Within transition-state theory on rev-vdW-DF2//r2SCAN+rVV10, the reaction C5H15N2Si* → CH3* + C4H12N2Si* at a full inhibitor layer of tris(dimethylamino)(methyl)silane (bound by SiMe(NMe2)3 → SiC5H15N2* + C2H6N*; 1.3 per nm²) on bare (110) face of molybdenum (A = 1.54 nm² per cell) (remark: r2SCAN+rVV10 missed its lab check on layers' densities and losses; a higher saddle may lie on the way; the products may lie far above their lowest places; with estimated vibrations) is found to have a log10 of the reverse rate constant in s⁻¹ at 250 °C of 8.1. The reaction MoO2Br* + H2 → MoHO2* + HBr on AlN(0001) surface (3/4 ML NH₂ + 1/4 ML NH₃ atop Al) bearing N-MoO₂Br* formed from N-H* and MoO₂Br₂ with release of HBr (in-plane cell area 1.00 nm², pressure of the gas 10 Pa) was studied in transition-state theory on rev-vdW-DF2//r2SCAN+rVV10 (remark: not checked against measurements; an unconfirmed saddle; the adsorbed by-product has given its proton to another atom; the polar slab has an unscreened field; the precursor's own reaction is doubtful; with estimated vibrations), where its log10 of the reverse rate constant in s⁻¹ at 250 °C equals 11.8. The reaction Mo(CO)6 → Mo(CO)5* + CO* at a full inhibitor layer of benzenethiol (bound by PhSH → C6H5S* + ½ H2; 2.8 per nm²), less one molecule per cell, on clean TiN(100) (in-plane cell area 1.78 nm², pressure of the gas 10 Pa) was studied in transition-state theory on rev-vdW-DF2//r2SCAN+rVV10 (remark: not checked against measurements; the inhibitors move aside, over an unknown barrier; with estimated vibrations), where its log10 of the reverse rate constant in s⁻¹ at 250 °C equals 5.1. Within transition-state theory on rev-vdW-DF2//r2SCAN+rVV10, the reaction Ru(tmm)(CO)3 → RuC7H6O3* (in which the surface's O-H bond parts; Ru(tmm)(CO)3 = tricarbonyl(trimethylenemethane)ruthenium) at a full inhibitor layer of (dimethylamino)trimethylsilane (bound by SiMe3(NMe2) + H* → SiC3H9* + C2H7N; 2.8 per nm²), less one molecule per cell, on OH-terminated wurtzite ZnO(0001) with a bridging hydroxyl density of 5.6 nm⁻² (in-plane cell area 1.44 nm², pressure of the gas 10 Pa) (remark: not checked against measurements; other bonds change too; the polar slab has an unscreened field; with estimated vibrations) is found to have a log10 of the reverse rate constant in s⁻¹ at 250 °C of 5.1. Within transition-state theory on optB88-vdW//r2SCAN+rVV10, the reaction Ru(tmm)(CO)3 → Ru(tmm)(CO)2* + CO* (Ru(tmm)(CO)3 = tricarbonyl(trimethylenemethane)ruthenium) at a full inhibitor layer of trichloro(propyl)silane (bound by Si(nPr)Cl3 → SiC3H7Cl2* + Cl*; 2.0 per nm²), less one molecule per cell, on bare (111) face of copper (in-plane cell area 1.48 nm², pressure of the gas 10 Pa) (remark: not checked against measurements; a higher saddle may lie on the way; the inhibitors move aside, over an unknown barrier; with estimated vibrations) is found to have a log10 of the reverse rate constant in s⁻¹ at 250 °C of 4.2 and a log10 of the forward rate per site in s⁻¹ at 250 °C, ignoring the reverse reaction of 0.7. The reaction Ru(EtCp)2 → RuC14H17* + H* (Ru(EtCp)2 = bis(ethylcyclopentadienyl)ruthenium) at a full inhibitor layer of aniline (bound by aniline → C6H6N* + H*; 1.4 per nm²), less one molecule per cell, on amorphous SiO₂ after drying, with exposed, strained Si and a free OH coverage of 1.4 per nm² (in-plane cell area 1.45 nm², pressure of the gas 10 Pa) was studied in transition-state theory on r2SCAN+rVV10 (remark: not checked against measurements; an unconfirmed saddle; one patch of a glass that a learned potential made; the slab has a lower form; with estimated vibrations), where its log10 of the reverse rate constant in s⁻¹ at 250 °C equals -3.5 and its lg of the reactive collision probability at the surface at 250 °C equals -4.4. Within transition-state theory on optB88-vdW//r2SCAN+rVV10, the reaction MoCl5 → MoCl4* + Cl* at a full inhibitor layer of butylphosphonic acid (bound by BuPO3H2 → PC4H10O3* + ½ H2; 5.2 per nm²), less one molecule per cell, on pristine cubic TaN(100), distorted (in-plane cell area 1.54 nm², pressure of the gas 10 Pa) (remark: not checked against measurements; each molecule is taken to wait as the bound ion; from a constrained structure, not a true saddle; the ideal slab's distortion is peculiar to this cell; the reference layer relaxed to a lower form; the top may be a constrained point on the way into the layer; with estimated vibrations) is found to have a log10 of the reverse rate constant in s⁻¹ at 400 °C of 4.4. Within transition-state theory on optB88-vdW//r2SCAN+rVV10, the reaction Ru(EtCp)2 → C14H17Ru* + H* (by C-H scission; Ru(EtCp)2 = bis(ethylcyclopentadienyl)ruthenium) at a full inhibitor layer of benzoic acid (bound by PhCOOH → C7H5O2* + ½ H2; 1.9 per nm²), less one molecule per cell, on bare (0001) face of ruthenium (in-plane cell area 1.57 nm², pressure of the gas 10 Pa) (remark: not checked against measurements; an unconfirmed saddle; no path to this product was searched; the inhibitors move aside, over an unknown barrier; with estimated vibrations) is found to have a log10 of the reverse rate constant in s⁻¹ at 250 °C of -5.2. The reaction C6H17N2Si* → CH2* + C5H15N2Si* at a full inhibitor layer of bis(dimethylamino)dimethylsilane (bound by SiMe2(NMe2)2 → SiC6H17N2* + ½ H2; 0.7 per nm²) on bare (0001) face of cobalt (A = 1.47 nm² per cell) was studied in transition-state theory on optB88-vdW//r2SCAN+rVV10 (remark: r2SCAN+rVV10 missed its lab check on layers' densities and losses; the products may lie far above their lowest places; with estimated vibrations), where its log10 of the reverse rate constant in s⁻¹ at 250 °C equals 10.6. The reaction MoH2(C5H5)* + H2 → MoH3(C5H5)* + H* (with that H on an atom that held the fragment) on amorphous WO3 with 4.1 OH per nm² (a model of tungsten's native oxide), carrying the product of O-H* + MoCp2H2 → O-MoH2(C5H5)* + CpH (in-plane cell area 1.46 nm², pressure of the gas 10 Pa) was studied in transition-state theory on rev-vdW-DF2//r2SCAN+rVV10 (remark: not checked against measurements; a higher saddle may lie on the way; an unconfirmed saddle; its electronic state is in doubt; one patch of a glass that a learned potential made), where its log10 of the reverse rate constant in s⁻¹ at 250 °C equals 4.7. The reaction [C3H5O]* + MoCl5 → Cl* + [C3H5O]MoCl4 at a full inhibitor layer of acetone (bound by acetone → C3H5O* + ½ H2; 4.7 per nm²) on bare W(110) (1.48 nm² cell, gas at 10 Pa) was studied in transition-state theory on optB88-vdW//r2SCAN+rVV10 (remark: not checked against measurements; each molecule is taken to wait as the bound ion; from a constrained structure, not a true saddle; the top may be a constrained point on the way into the layer; with estimated vibrations), where its log10 of the reverse rate constant in s⁻¹ at 400 °C equals 3.7 and its lg of the reactive collision probability at the surface at 400 °C equals -3.5. Within transition-state theory on HSE06-D3(BJ)//r2SCAN+rVV10, the reaction [C4H10O3Si]H* + MoCl5 → [C4H10O3Si]MoCl4* + HCl at a full inhibitor layer of butyltrihydroxysilane (bound by Si(nBu)(OH)3 + NH2* → SiC4H11O3* + NH3; 3.4 per nm²) on amorphous Si₃N₄, surface groups: 4.3 NH₂/nm² + 4.3 NH/nm² (in-plane cell area 1.16 nm², pressure of the gas 10 Pa) (remark: not checked against measurements; from a constrained structure, not a true saddle; its edge-sharing tetrahedra may be unusually reactive; one patch of a glass that a learned potential made; the slab has a lower form; with estimated vibrations) is found to have a log10 of the reverse rate constant in s⁻¹ at 400 °C of 9.4 and a lg of the reactive collision probability at the surface at 400 °C of -8.9. Within transition-state theory on optB88-vdW//r2SCAN+rVV10, the reaction Si-H* + MoF6 → Si-F* + MoHF5 on (2×1)-reconstructed Si₀.₅Ge₀.₅(100) with each dimer atom capped by one H (in-plane cell area 1.22 nm², pressure of the gas 10 Pa) (remark: r2SCAN+rVV10 missed its lab check on sticking probabilities; one random arrangement of the alloy; the path was followed in a higher electronic state) is found to have a log10 of the reverse rate constant in s⁻¹ at 250 °C of 8.6 and a lg of the reactive collision probability at the surface at 250 °C of -6.7. The reaction Ru(tmm)(CO)3 → Ru(tmm)(CO)2* + CO* (with further changes of bonds; Ru(tmm)(CO)3 = tricarbonyl(trimethylenemethane)ruthenium) on clean CoSi₂(111) terminated by a Si-Co-Si trilayer (in-plane cell area 1.10 nm², pressure of the gas 10 Pa) was studied in transition-state theory on optB88-vdW//r2SCAN+rVV10 (remark: r2SCAN+rVV10 missed its lab check on sticking probabilities; a higher saddle may lie on the way; a lower path may exist; a lower, reacted state exists; other bonds change too), where its log10 of the reverse rate constant in s⁻¹ at 250 °C equals 3.5. Within transition-state theory on optB88-vdW//r2SCAN+rVV10, the reaction O-H* + HfCp(NMe2)3 → O-Hf(C5H5)(NMe2)2* + HNMe2 (HfCp(NMe2)3 = (cyclopentadienyl)tris(dimethylamido)hafnium) on Si(100)-(2×1), with one OH and one H on each dimer, and every OH on the same side of the row (1.18 nm² cell, gas at 10 Pa) (remark: r2SCAN+rVV10 missed its lab check on sticking probabilities) is found to have a log10 of the reverse rate constant in s⁻¹ at 250 °C of 7.8 and a lg of the reactive collision probability at the surface at 250 °C of 0.0. The reaction MoO2Cl2 → MoO2Cl* + Cl* at a full inhibitor layer of butanethiol (bound by BuSH → C4H9S* + ½ H2; 5.7 per nm²), less one molecule per cell, on bare (111) face of iridium (in-plane cell area 1.59 nm², pressure of the gas 10 Pa) was studied in transition-state theory on optB88-vdW//r2SCAN+rVV10 (remark: not checked against measurements; from a constrained structure, not a true saddle; the top may be a constrained point on the way into the layer; with estimated vibrations), where its log10 of the reverse rate constant in s⁻¹ at 400 °C equals 4.4. The reaction O-H* + Ru(tmm)(CO)3 → O-Ru(CO)3(tmm·H)* (Ru(tmm)(CO)3 = tricarbonyl(trimethylenemethane)ruthenium) at a full inhibitor layer of aniline (bound by aniline + OH* → C6H6N* + H2O; 2.7 per nm²), less one molecule per cell, on a-MoO₃ surface (4.1 OH nm⁻²) representing the native oxide of molybdenum (in-plane cell area 1.46 nm², pressure of the gas 10 Pa) was studied in transition-state theory on r2SCAN+rVV10 (remark: not checked against measurements; a structure isn't fully relaxed; from a constrained structure, not a true saddle; one patch of a glass that a learned potential made; with estimated vibrations), where its log10 of the reverse rate constant in s⁻¹ at 250 °C equals 6.9. The reaction Mo(PhEt)2 → Mo(PhEt)* + PhEt (Mo(PhEt)2 = bis(ethylbenzene)molybdenum) on H-terminated 4H-SiC(0001) (one H per surface Si atom) (in-plane cell area 0.98 nm², pressure of the gas 10 Pa) was studied in transition-state theory on r2SCAN+rVV10 (remark: this method missed its lab check on sticking probabilities; a lower path may exist; on the hexagonally stacked one of this polytype's two terraces), where its log10 of the reverse rate constant in s⁻¹ at 250 °C equals 9.2. The reaction Ru(tmm)(CO)3 → C7H5O3Ru* + H* (by C-H scission; Ru(tmm)(CO)3 = tricarbonyl(trimethylenemethane)ruthenium) at a full inhibitor layer of (dimethylamino)trimethylsilane (bound by SiMe3(NMe2) → SiC5H14N* + ½ H2; 2.0 per nm²), less one molecule per cell, on bare Rh(111) (0.99 nm² cell, gas at 10 Pa) was studied in transition-state theory on r2SCAN+rVV10 (remark: not checked against measurements; r2SCAN+rVV10's magnetism here may be an artefact; with estimated vibrations), where its log10 of the reverse rate constant in s⁻¹ at 250 °C equals 6.8 and its lg of the reactive collision probability at the surface at 250 °C equals 0.0. The reaction Hf(NMe2)4 → C8H23HfN4* + H* (by C-H scission; Hf(NMe2)4 = tetrakis(dimethylamido)hafnium) at a full inhibitor layer of bis(dimethylamino)dimethylsilane (bound by SiMe2(NMe2)2 → SiC4H12N* + C2H6N*; 1.3 per nm²) on clean C54-TiSi₂(001) surface (in-plane cell area 1.57 nm², pressure of the gas 10 Pa) was studied in transition-state theory on rev-vdW-DF2//r2SCAN+rVV10 (remark: not checked against measurements; a product has no bond to the surface, and might desorb; the slab has a lower form; with estimated vibrations), where its log10 of the reverse rate constant in s⁻¹ at 250 °C equals 12.5. Within transition-state theory on rev-vdW-DF2//r2SCAN+rVV10, the reaction O-H* + MoO2Cl2 → O-MoO2Cl* + HCl at a full inhibitor layer of 3-hexyne (bound by hexyne + H* → C6H11*; 2.8 per nm²), less one molecule per cell, on wurtzite-structure (B4) CoO(0001) with 5.7 bridging OH per nm², standing in for the native oxide of cobalt (in-plane cell area 1.40 nm², pressure of the gas 10 Pa) (remark: not checked against measurements; other bonds change too; this method nearly closes the oxide's gap; with estimated vibrations) is found to have a log10 of the reverse rate constant in s⁻¹ at 400 °C of 10.1. The reaction O-H* + Zr(NMe2)4 → O-Zr(NMe2)3* + HNMe2 (Zr(NMe2)4 = tetrakis(dimethylamido)zirconium) on disordered RuO₂ layer on Ru(0001), with 3.8 OH per nm² (a model of ruthenium's native oxide) (in-plane cell area 1.57 nm², pressure of the gas 10 Pa) was studied in transition-state theory on optB88-vdW//r2SCAN+rVV10 (remark: r2SCAN+rVV10 missed its lab check on sticking probabilities; its electronic state is in doubt; one patch of a glass that a learned potential made), where its log10 of the reverse rate constant in s⁻¹ at 250 °C equals 10.3 and its lg of the reactive collision probability at the surface at 250 °C equals 0.0. The reaction [C5H7O2]* + HfCpCl3 → Cl* + [C5H7O2]Hf(C5H5)Cl2* (HfCpCl3 = trichloro(cyclopentadienyl)hafnium) at a full inhibitor layer of acetylacetone (enol) (bound by Hacac + OH* → C5H7O2* + H2O; 3.3 per nm²) on amorphous HfO2 with 6.7 OH per nm² (1.19 nm² cell, gas at 10 Pa) was studied in transition-state theory on rev-vdW-DF2//r2SCAN+rVV10 (remark: not checked against measurements; from a constrained structure, not a true saddle; in the adsorbed product the ligand only bridges to the surface; one patch of a glass that a learned potential made; the true top may be higher; with estimated vibrations), where its log10 of the reverse rate constant in s⁻¹ at 250 °C equals 2.5. The reaction Ru(PhEt)(Et-chd) → Ru(PhEt)* + Et-chd (Ru(PhEt)(Et-chd) = (1-ethyl-1,4-cyclohexadiene)(ethylbenzene)ruthenium) on bare amorphous Al2O3 (1.11 nm² cell, gas at 10 Pa) was studied in transition-state theory on HSE06-D3(BJ)//r2SCAN+rVV10 (remark: r2SCAN+rVV10 missed its lab check on sticking probabilities; a higher saddle may lie on the way; a lower path may exist; crowded by its periodic images; one patch of a glass that a learned potential made; the saddle may be that of another motion), where its log10 of the reverse rate constant in s⁻¹ at 250 °C equals 4.4 and its lg of the reactive collision probability at the surface at 250 °C equals -2.7. The reaction O-H* + Hf(NMe2)4 → O-Hf(NMe2)3* + HNMe2 (Hf(NMe2)4 = tetrakis(dimethylamido)hafnium) on (0001) facet of hexagonal La₂O₃ bearing 10.0 hydroxyl (OH) groups per square nanometer (in-plane cell area 1.20 nm², pressure of the gas 10 Pa) was studied in transition-state theory on rev-vdW-DF2//r2SCAN+rVV10 (remark: this method missed its lab check on sticking probabilities; a lower path may exist; other bonds change too; the slab has a lower form; the surface has many forms, and lower ones may exist), where its log10 of the reverse rate constant in s⁻¹ at 250 °C equals 7.9 and its lg of the reactive collision probability at the surface at 250 °C equals -0.1. The reaction O-H* + MoO2Cl2 → O-MoO2Cl* + HCl on GaN(0001), with OH on three in four of the top Ga atoms and H2O on the rest (1.05 nm² cell, gas at 10 Pa) was studied in transition-state theory on r2SCAN+rVV10 (remark: this method missed its lab check on sticking probabilities; a lower path may exist; other bonds change too; the polar slab has an unscreened field; the slab has a lower form), where its log10 of the reverse rate constant in s⁻¹ at 250 °C equals 10.6 and its lg of the reactive collision probability at the surface at 250 °C equals -1.3.